Calculated properties

Pt2Al2Ge (P-3m1) was studied in r2SCAN meta-GGA, where its atomic volume equals 16 Å³ per atom. Within r2SCAN meta-GGA, YZn4Al4P8 (P-3m1) is found to have an α_V/3 at 300 K (r2SCAN, full QHA) of 7.0 ppm/°C and a magnitude of negative relative to positive mode contributions to the thermal expansion coefficient at 300 K (r2SCAN) of 13 %. CrMnS2 (#59) was studied in r2SCAN meta-GGA, where its largest atomic magnetic moment equals 4.29 μ_B, its saturation magnetic polarisation J_s equals 0.00 T, its Fermi-level spin polarization magnitude equals 0.0 % and its E(lowest non-FM order) − E(FM) equals -37 meV per magnetic atom. Br2F2Ta (#71) was studied in rev-vdW-DF2, where its mass density equals 5.79 g cm⁻³. Within r²SCAN+rVV10, Cs7RbS10Te2 (#1) is found to have a magnetic moment per atom of 0.0 μB per atom. Within r2SCAN meta-GGA, β-Mg2P2O7 (C2/m) is found to have a mass density of 3.15 g cm⁻³ and a crystal binding energy relative to isolated atoms of 5.50 eV per atom. Experiment gives Mg2P2O7 (monoclinic, P21/c) a density of 3.058 g/cm³. Within r²SCAN+rVV10, Hg2OCl (C2/m) is found to have a mass density of 8.55 g cm⁻³, an energy above the convex hull of competing phases of 47 meV/atom and a crystal binding energy relative to isolated atoms of 1.96 eV per atom. When Hg2OCl (terlinguaite, C2/c) is measured, the density is 9.31 g/cm³ (X-ray). Co2Si2Yb (#139) was studied in r2SCAN meta-GGA, where its theoretical energy gap equals 0.0 eV.